DFT results

According to r2SCAN+rVV10, the CuAlSe₂(101)/MoSe₂(0001) interface has a work per unit area to separate the interface into two free surfaces of 0.222 J/m2, a shortest nearest-neighbour distance across the interface of 2.52 angstrom and an interface dipole of 0.154 eV.

At the r2SCAN+rVV10 level, Ni(111) bonded to GeO₂(100) (rutile structure) (remark: this method failed a lab check: a work of adhesion's change between two substrates) shows a reversible work per unit area to separate the interface into two free surfaces of 1.22 J/m2, a metal–substrate work of adhesion Wa (not exceeding 2σ_metal) of 1.22 J/m2 and a contact angle θ of 120 °.

According to r2SCAN+rVV10, the Ta(110)/WSi₂(110) interface, fit 3 has a work per unit area to separate the interface into two free surfaces of 5.20 J/m2, a shortest nearest-neighbour distance across the interface of 2.61 angstrom and a work function difference (Ta minus WSi₂) of 0.678 eV.

At the r2SCAN+rVV10 level, the V₃Sb(110)/NbAu₂(101̄1) interface shows a work per unit area to separate the interface into two free surfaces of 4.44 J/m2, a shortest nearest-neighbour distance across the interface of 2.41 angstrom and a work function difference (V₃Sb minus NbAu₂) of -0.980 eV.

According to r2SCAN+rVV10, the Ar(111)/Bi₂Te₃(0001) interface has a work per unit area to separate the interface into two free surfaces of 0.108 J/m2, a shortest nearest-neighbour distance across the interface of 3.98 angstrom and an interface dipole of -0.0823 eV.

According to r2SCAN+rVV10, the YP(100)/InP(110) interface (remark: this method failed a lab check: work of separation) has a work per unit area to separate the interface into two free surfaces of 0.985 J/m2.

At the r2SCAN+rVV10 level, the Au(111)/cubic CuI(111)A interface, fit 3 (remark: this method failed a lab check: work of separation) shows a work per unit area to separate the interface into two free surfaces of 0.942 J/m2.

According to r2SCAN+rVV10, the hexagonal BN(0001)/Sb₂Te₃(0001) interface has a work per unit area to separate the interface into two free surfaces of 0.287 J/m2, a shortest nearest-neighbour distance across the interface of 3.67 angstrom and an interface dipole of -0.279 eV.

At the r2SCAN+rVV10 level, the SrO(100)/Li₃NbO₄(100) interface shows a work per unit area to separate the interface into two free surfaces of 0.924 J/m2, a shortest nearest-neighbour distance across the interface of 1.95 angstrom and an interface dipole of -1.71 eV.

At the r2SCAN+rVV10 level, I4/mcm CuAl2(211) on Pm-3m NiAl(110) shows a work per unit area to separate the interface into two free surfaces of 2.92 J/m2, a shortest nearest-neighbour distance across the interface of 2.36 angstrom and a work function difference (CuAl₂ minus NiAl) of -0.585 eV.

At the r2SCAN+rVV10 level, the AlO₂H(100)/hexagonal Si₃N₄(112̄0) interface shows a work per unit area to separate the interface into two free surfaces of 2.06 J/m2, a shortest nearest-neighbour distance across the interface of 1.03 angstrom and an interface dipole of -2.94 eV.

According to r2SCAN+rVV10, Pm-3n Mo3Ga(110) on Pnma Sr3GeO(100) (remark: this method failed a lab check: work of separation) has a work per unit area to separate the interface into two free surfaces of 2.15 J/m2.

At the r2SCAN+rVV10 level, the TiAl₃(112)/CaSb₂O₆(101̄1) interface, fit 4 (remark: this method failed a lab check: work of separation) shows a work per unit area to separate the interface into two free surfaces of 2.51 J/m2.

At the r2SCAN+rVV10 level, the ZrSiO₄(100)/Te(101̄0) interface shows a work per unit area to separate the interface into two free surfaces of 0.379 J/m2, a shortest nearest-neighbour distance across the interface of 3.08 angstrom and an interface dipole of 0.803 eV.

At the r2SCAN+rVV10 level, Fm-3m Au(111) on I4/mmm Ba2HfS4(001) (remark: this method failed a lab check: work of separation) shows a work per unit area to separate the interface into two free surfaces of 0.849 J/m2.

According to r2SCAN+rVV10, P42/mnm CoGa3(100) on Fd-3m TiW(100) [bcc (100)] has a work per unit area to separate the interface into two free surfaces of 4.19 J/m2, a shortest nearest-neighbour distance across the interface of 2.42 angstrom and a work function difference (CoGa₃ minus TiW) of 0.511 eV.